CuNi$_2$Ru$_2$ (space group I4/mmm, #139), (110) face, 7.4 Å film
functional: LDA (VWN)
near-Fermi-level density of states (DOS, window half-width ≈ 0.2 eV): 1.177 states/eV per atom

As$_3$In$_5$P$_2$ (space group I$\bar{4}$m2, #119), (100) face, 6.4 Å film
functional: DFT (LDA)
EA: 4.8 eV

SrZnSb2 (space group I4/mmm), (100) surface, 4.4 Å film
functional: DFT-PBEsol
VBM depth below vacuum: 4.2 eV

Ti6Ta2Mo (space group P-3), (0001) surface, 11.2 Å film
functional: DFT-PBEsol
surface energy: 2.3 J/m²

Rb, (001) film, about 11 Å thick, with Na for the outermost Rb
functional: DFT-r2SCAN
work function φ: 2.6 eV

FePd5Sb (space group P4/mmm), Os substituting for Fe, 1 in 4
functional: DFT-PBEsol
lattice constant a: 3.895 Å
unit-cell parameter c: 7.417 Å
⟨d⟩ from the doped site to its 12 NNs: 2.734 Å
relative variation of the volume per atom: 0.396 %

As$_2$AuPdSr (space group P4/nmm, #129)
functional: DFT-PBEsol
near-Fermi-level density of states (DOS, window half-width ≈ 0.2 eV): 0.288 states/eV per atom
polycrystalline shear modulus in the Voigt-Reuss-Hill approximation: 28.46 GPa
Young's modulus (Voigt–Reuss–Hill average): 77.57 GPa
stiffness matrix element C11: 137.4 GPa
stiffness matrix element C12: 62.89 GPa
stiffness matrix element C13: 76.29 GPa

H2CuSeO5 (space group P-1), F substituting for O (site 5 of 5), 1 in 20
functional: SevenNet-l3i5 (machine-learned potential)
substitutional energy: -1.0 eV

Al$_7$FGa$_7$O$_{13}$ (space group R3, #146)
functional: DFT-r2SCAN
lattice constant a: 7.426 Å
unit-cell parameter c: 18.69 Å

Co8NiPt2 (space group Cm)
functional: DFT-r2SCAN
crystallographic density D$_x$: 11.86 g/cm^3
⟨d$_{NN}$⟩: 2.475 Å
lattice constant a: 8.035 Å
unit-cell edge length b: 3.632 Å
unit-cell parameter c: 9.160 Å
conventional-cell β: 105.4 deg

Cu$_3$Ge (space group Pm$\bar{3}$m, #221), (311) face, 11.0 Å film
functional: r2SCAN+SOC
near-Fermi-level density of states (DOS, window half-width ≈ 0.2 eV): 0.328 states/eV per atom

BeHgS$_4$Zn$_2$ (space group R3m, #160)
functional: vdW-DF2
remark: doubtful: it includes the strain energy of another functional's geometry
heat of formation: -0.7 eV/atom

CoI$_3$ (space group C2/m, #12), sheet, 2 layers
functional: rVV10
cleavage energy E$_{cl}$: 0.3 J/m²

Ag$_3$Mg$_2$RhSc$_2$ (space group I4/mmm, #139)
functional: PBEsol+DMFT
maximum PM-phase persistent d-shell moment: 0.044 μ_B
largest instantaneous d-shell magnetic moment: 1.107 μ_B
quasiparticle mass renormalization: 1.013

Ag$_4$Se$_4$Si (space group Cm, #8), silver-site cobalt (site 2 of 3), 1 in 16
functional: DFT-PBEsol
total magnetic moment per cell: 2.074 μ_B
maximum local spin moment: 1.593 μ_B

Ir8AgPtCu2 (space group Imm2)
functional: PET-OMat-S (machine-learned potential)
average volume per atom: 15 Å³ per atom

Cu$_2$MgSe$_4$Si (space group Pmn2$_1$, #31), copper-site nickel, 1 in 8
functional: DD-RSH-CAM
computed maximum bandgap in the neighbourhood of the Fermi energy: 2.465 eV
computed HOMO-LUMO gap: 2.465 eV
total magnetic moment per cell: 1 μ_B
maximum local spin moment: 1.022 μ_B

V2CSn MAX phase (space group P63/mmc), (11-20) surface, 7.7 Å film
functional: rev-vdW-DF2
remark: doubtful: it includes the strain energy of another functional's geometry
surface energy: 2.1 J/m²

Au$_6$CaZn$_6$ (space group P6/mmm, #191), neutral gold-on-zinc antisite, 39-atom cell, from the pure elements
functional: SG4
remark: doubtful: it includes the strain energy of another functional's geometry
defect formation enthalpy ΔH$_f$: 0.2 eV

CuO$_4$Sr (space group P$\bar{1}$, #2)
functional: r2SCAN+D3(BJ)
remark: doubtful
conduction-band effective mass: 1.39 m_e

C (space group Fd-3m), (111) surface, 10.3 Å film, hydrogen-capped
functional: optB88-vdW
EA: 1.2 eV

C$_5$Ta$_2$Ti$_8$ (space group P$\bar{1}$, #2), neutral titanium vacancy (site 2 of 4), 30-atom cell, from the pure elements
functional: DFT-HSE06
remark: doubtful: it includes the strain energy of another functional's geometry
defect formation enthalpy ΔH$_f$: 4.7 eV

InO$_3$Y (space group P6$_3$cm, #185), yttrium-site tantalum (site 2 of 2), 1 in 6
functional: optB86b-vdW
remark: doubtful
total magnetic moment per cell: 0.250 μ_B
maximum local spin moment: 0.020 μ_B

GeInLa$_2$ (space group Amm2, #38), (010) face, 6.9 Å film
functional: HSEsol
remark: doubtful: the cell's symmetry or starting geometry may have kept it from a lower structure
near-Fermi-level density of states (DOS, window half-width ≈ 0.2 eV): 1.147 states/eV per atom

MgLaSb2 (space group P4/nmm), neutral Sb vacancy (8-fold site), 64-atom cell, from the pure elements
functional: DFT-PBEsol
defect formation enthalpy ΔH$_f$: 1.5 eV

Cs$_2$S$_4$Sn$_2$Sr (space group C2/m, #12)
functional: DFT-r2SCAN
conduction-band effective mass: 0.45 m_e

PbSr$_2$ (space group Pnma, #62), (001) face, 15.1 Å film
functional: DFT-r2SCAN
⟨d$_{NN}$⟩: 3.369 Å
vertical distance between the film's topmost and bottommost nuclei: 13.37 Å
minimum interatomic distance: 3.327 Å

Ga$_2$In$_5$P$_3$Sb$_4$ (space group Cm, #8), neutral indium self-interstitial, 42-atom cell, from the pure elements
functional: r2SCAN+D3(BJ)
defect formation enthalpy ΔH$_f$: 1.1 eV

BiCaCu (space group F$\bar{4}$3m, #216), (110) face, 11.6 Å film
functional: PBEsol+D3(BJ)
near-Fermi-level density of states (DOS, window half-width ≈ 0.2 eV): 0.107 states/eV per atom

BiLuO$_3$ (space group Cc, #9)
functional: DFT-PBEsol
lattice constant a: 10.16 Å
unit-cell edge length b: 6.026 Å
unit-cell parameter c: 10.40 Å

FeNi$_2$ (space group Cmcm, #63)
functional: MACE-MPA-0 (machine-learned potential)
remark: without LO-TO splitting
highest-frequency Γ mode without LO–TO splitting: 260 cm-1

Cl$_4$CsH$_2$Rb (space group I422, #97)
functional: r2SCAN50
average volume per atom: 28 Å³ per atom